According to detailed balance with unit sticking on rev-vdW-DF2, HCl on Al-terminated θ-CuAl2(001) (remark: this method missed its lab check on binding energies; some starts fell apart, so it may be short-lived) has a log10 k_des (s⁻¹) at 200 °C of 11.9, a log10 k_des (s⁻¹) at 300 °C of 12.2 and a log10 k_des (s⁻¹) at 400 °C of 12.4. At the detailed balance with unit sticking on r2SCAN+rVV10//rev-vdW-DF2 level, CH3F* on mixed Ru/Si-terminated RuSi(110) (CsCl structure) (remark: the same calculation in rev-vdW-DF2 missed its lab check on binding energies) shows a log10 k_des (s⁻¹) at 200 °C of 11.5, a log10 k_des (s⁻¹) at 300 °C of 11.8 and a log10 k_des (s⁻¹) at 400 °C of 12.1. According to detailed balance with unit sticking on rev-vdW-DF2, CHCCCH/Mo(321) (remark: this method missed its lab check on binding energies) has a log10 k_des (s⁻¹) at 200 °C of -42.5, a log10 k_des (s⁻¹) at 300 °C of -31.9 and a log10 k_des (s⁻¹) at 400 °C of -24.5. At the detailed balance with unit sticking on r2SCAN+rVV10//rev-vdW-DF2 level, Ni(Me-amd)2 adsorbed on Si-terminated NiSi2(111) (Me-amd: N,N'-dimethylacetamidinate) (remark: the same calculation in rev-vdW-DF2 missed its lab check on binding energies) shows a log10 k_des (s⁻¹) at 200 °C of -23.4, a log10 k_des (s⁻¹) at 300 °C of -15.6 and a log10 k_des (s⁻¹) at 400 °C of -10.2. At the detailed balance with unit sticking on rev-vdW-DF2 level, the Al[N(CH3)2]2F adsorbate on the Al-terminated Al3Ta(110) slab (remark: this method missed its lab check on binding energies) shows a log10 k_des (s⁻¹) at 200 °C of -12.3, a log10 k_des (s⁻¹) at 300 °C of -6.7 and a log10 k_des (s⁻¹) at 400 °C of -2.8. At the detailed balance with unit sticking on rev-vdW-DF2 level, AlF3/Rh(111) (remark: this method missed its lab check on binding energies) shows a log10 k_des (s⁻¹) at 200 °C of 3.2, a log10 k_des (s⁻¹) at 300 °C of 5.4 and a log10 k_des (s⁻¹) at 400 °C of 6.9. According to detailed balance with unit sticking on optB88-vdW//rev-vdW-DF2, fluorine adatom on the (100) face of CoSi with both cobalt and silicon in the terminating layer (remark: the same calculation in rev-vdW-DF2 missed its lab check on binding energies) has a log10 k_des (s⁻¹) at 200 °C of -38.4, a log10 k_des (s⁻¹) at 300 °C of -29.2 and a log10 k_des (s⁻¹) at 400 °C of -22.7. At the detailed balance with unit sticking on rev-vdW-DF2 level, CH3CCH adsorbed on the TiSi2 (131) facet terminated by silicon and titanium (C54 structure, a axis shortest, c axis longest) (remark: this method missed its lab check on binding energies) shows a log10 k_des (s⁻¹) at 200 °C of -11.1, a log10 k_des (s⁻¹) at 300 °C of -6.1 and a log10 k_des (s⁻¹) at 400 °C of -2.6. According to detailed balance with unit sticking on rev-vdW-DF2, cymene adsorbed on Ru(10-15) (cymene: p-cymene) (remark: this method missed its lab check on binding energies) has a log10 k_des (s⁻¹) at 200 °C of -11.4, a log10 k_des (s⁻¹) at 300 °C of -6.0 and a log10 k_des (s⁻¹) at 400 °C of -2.2. According to detailed balance with unit sticking on r2SCAN+rVV10//rev-vdW-DF2, atomic F adsorbed on Mo/Si-terminated tetragonal MoSi2(110) (remark: the same calculation in rev-vdW-DF2 missed its lab check on binding energies) has a log10 k_des (s⁻¹) at 200 °C of -35.9, a log10 k_des (s⁻¹) at 300 °C of -27.1 and a log10 k_des (s⁻¹) at 400 °C of -21.0. According to detailed balance with unit sticking on optB88-vdW//rev-vdW-DF2, CH3 adsorbed on Si-terminated PtSi(011) (axes b < a < c) (remark: the same calculation in rev-vdW-DF2 missed its lab check on binding energies) has a log10 k_des (s⁻¹) at 200 °C of -14.3, a log10 k_des (s⁻¹) at 300 °C of -9.0 and a log10 k_des (s⁻¹) at 400 °C of -5.3. According to detailed balance with unit sticking on r2SCAN+rVV10//rev-vdW-DF2, HCl(ads) on TiSi(210) (Si-term., b < c < a) (remark: the same calculation in rev-vdW-DF2 missed its lab check on binding energies) has a log10 k_des (s⁻¹) at 200 °C of 9.5, a log10 k_des (s⁻¹) at 300 °C of 10.3 and a log10 k_des (s⁻¹) at 400 °C of 10.8. At the detailed balance with unit sticking on rev-vdW-DF2 level, TiCl3* on N/Ti-terminated TiN(100) (remark: this method missed its lab check on binding energies) shows a log10 k_des (s⁻¹) at 200 °C of -16.4, a log10 k_des (s⁻¹) at 300 °C of -10.5 and a log10 k_des (s⁻¹) at 400 °C of -6.3. At the detailed balance with unit sticking on optB88-vdW//rev-vdW-DF2 level, Al(CH3)3 adsorbed on Al/Rh-terminated RhAl(110) (remark: the same calculation in rev-vdW-DF2 missed its lab check on binding energies) shows a log10 k_des (s⁻¹) at 200 °C of 3.3, a log10 k_des (s⁻¹) at 300 °C of 5.8 and a log10 k_des (s⁻¹) at 400 °C of 7.5. According to detailed balance with unit sticking on rev-vdW-DF2, the cyclo-C(CH3)CH2CH2CH2CH adsorption structure on Pt(111) (remark: this method missed its lab check on binding energies) has a log10 k_des (s⁻¹) at 200 °C of 2.0, a log10 k_des (s⁻¹) at 300 °C of 4.8 and a log10 k_des (s⁻¹) at 400 °C of 6.8. At the detailed balance with unit sticking on optB88-vdW//rev-vdW-DF2 level, HCN adsorbate on NbSi2(10-12), Si-terminated (remark: the same calculation in rev-vdW-DF2 missed its lab check on binding energies) shows a log10 k_des (s⁻¹) at 200 °C of -4.5, a log10 k_des (s⁻¹) at 300 °C of -0.7 and a log10 k_des (s⁻¹) at 400 °C of 2.0.